DFT results

## baddeleyite-type hafnium oxide, vacancy–N defect pair (V_O–N_O), charge 0, spin 1/2, on the O site with 4 Hf at a mean 2.20 Å and the O site with 3 Hf at a mean 2.08 Å, about C1 symmetry, nucleus: Hf with 5 O at 2.07 to 2.17 Å and 1 N at 2.12 Å, 4.1 Å from the atom with the most spin
DD-PBE0 on HSE06 geometries results
remark: hardly checked against measurements for such a metal; the orbital term is left out, and may be large; the isotropic part lacks core polarization
¹⁷⁷Hf isotropic hyperfine parameter a_iso: 65.0 MHz
axial hyperfine constant b of hafnium-177 with A∥ = a + 2b: 6.47 MHz